Calculated properties

Hf2ON2 (P21/c, No. 14) / r2SCAN shifted to the HSE06 gap / threshold energy for direct absorption of 1 per micrometer 3.75 eV / calculated absorption onset relative to the band gap 0.45 eV / threshold energy for direct absorption of 10 per micrometer 4.01 eV / 589 nm absorption coefficient due to k-conserving transitions 0.00 per μm / theoretical maximum power conversion efficiency of a 0.5 μm thick solar cell from direct absorption 0.5 %
Ba2ZnSb2 (Ibam, No. 72) / r2SCAN+rVV10 / ΔH_f -1.1 eV atom⁻¹
La4Ag2GaAl (R-3m, No. 166) / DFT-r2SCAN / density of electronic states at ε_F 0.89 per eV per atom
Mg2PoSe (I-42d, No. 122) / r2SCAN shifted to the HSE06 gap + SOC / calculated absorption onset relative to the band gap 0.13 eV / threshold energy for direct absorption of 10 per micrometer 3.35 eV / 589 nm absorption coefficient due to k-conserving transitions 1.6 per μm / theoretical maximum power conversion efficiency of a 0.5 μm thick solar cell from direct absorption 21.2 %